Computed values

## [Ti(C$_4$H$_3$O$_6$)(OH)$_3$(H$_2$O)]²⁻ dissolved in water, octahedral, singlet, ligand bound by 1 alcohol O and 1 carboxyl O, protonated at alcohol O; ligand, in any protonation state: L-tartrate
ωB97M-V/SMD//B3LYP-D4 with 12 explicit outer waters results
combined IAO charge of all outer-sphere H2O molecules: -0.47 e

## cubic Al [Fm$\bar{3}$m], substitutional Mo on the Al site at the (111) intrinsic stacking fault
r²SCAN (VASP) results
remark: not checked against measurements; the reference site may not be converged
E$_{seg}$ at the site nearest the fault plane, negative for binding: -0.033 eV
E$_{seg}$ at the most stable site near the fault, negative for binding: -0.064 eV

## substrate-free ZrO$_2$ film with a thickness of 5 cation layers, cut parallel to the (111) plane of the polar Pca21 crystal, polar direction c, strained +1.5% along both in-plane directions, compensating ions added per 47 Å² cell: 1 OH⁻ on the positive side, 1 H⁺ on the negative side
one-shot HSE06 on r²SCAN+rVV10 orbitals and geometries results
remark: not checked against measurements; sensitive to the arrangement of H; the k-mesh can miss a band edge
χ (bulk CBM, P⁺ surface): 2.05 eV
electron affinity χ of the negatively poled surface, referenced to the bulk conduction band minimum: 1.53 eV

## fluorosilicate glass (SiOF) with 7% F (modelled as Si36F8O68), reaction Si-F + HF → Si-F + HF of one molecule with one Si-F bond, at one 1.59 Å bond picked for a low product, with the attacked Si bonded to 1 F and 3 O, and the leaving F to 1 Si
r²SCAN on r²SCAN+rVV10 geometries results
remark: not checked against measurements; the glass is a bond-switching model
initial-state energy (molecule next to the bond) referenced to the free gas and the bare glass: -0.33 eV

## gaseous ZnEt(OMe)⁺, doublet, cation of: ethyl(methoxo)zinc
ωB97X-D3(BJ) results
center–ligand internuclear distance R(Zn–C): 1.935 angstrom
Zn–O interatomic distance: 1.974 angstrom
θ_C-Zn-O: 179 degrees

## an extra Zn atom in amorphous TiO2, Fermi level at mid-gap
PBEsol on r²SCAN geometries results
remark: not checked against measurements; a learned potential made the glass
lowest-energy charge state: 2 e

## gaseous In(SiH3)F2
ωB97X-D3(BJ) results
electric dipole magnitude: 4.82 D

## an isolated pair of neutral Rb and Hf atoms, lowest electronic state found, head-on collision, by centre-of-mass energy
scalar-relativistic ωB97M-V results
remark: not checked against measurements; lacks spin-orbit coupling, which matters here
closest-approach distance at 1 eV: 2.517 angstrom
closest-approach distance at 3 eV: 2.175 angstrom
closest-approach distance at 10 eV: 1.822 angstrom
closest-approach distance at 30 eV: 1.515 angstrom
closest-approach distance at 100 eV: 1.195 angstrom

## the reaction SiHCl* → SiCl* + H* on Si-terminated NbSi2(10-12)
RPBE//rev-vdW-DF2 results
activation energy (E$_a$) relative to the adsorbed reactant state: 0.14 eV

## clean Si-Co-Si trilayer-terminated CoSi$_2$(111), Cl atom (bonded to Si and Co of the surface) of adsorbed atomic Cl, coverage = 0.91/nm2
r²SCAN ΔSCF on r²SCAN+rVV10 geometries results
remark: its lab check passed, but had no case like this
E$_B$(Cl 2p3/2) (E$_F$ = 0, calibrated to one experimental line): 198.77 eV

## gas-phase ionizing electron–SiH$_3$(OAc) collision yielding SiH$_3$ + OAc⁺ + 2e (fragment ion rearranged)
r²SCAN-D4//ωB97X-D3(BJ) results
remark: not checked against measurements
thermochemical threshold at 0 K: 12.38 eV

## a-InZnO (In:Zn = 2:1), In atom (neighbours O at 2.01, 2.06, 2.12, 2.25 and 2.29 Å; nearest metal Zn at 3.02 Å; 2.56 Å from the defect) at interstitial H (charge +1; as a hydroxyl; nearest metals Zn at 2.3 Å, In at 2.6 Å, In at 2.7 Å, In at 2.8 Å and In at 2.8 Å)
LAK ΔSCF on r²SCAN geometries results
remark: not checked against measurements; a learned potential made the glass; without the cell's charged background, about 0.2 eV higher per unit of positive charge
In 3d XPS binding energy shift vs. the mean over In atoms in the defect-free film: -0.04 eV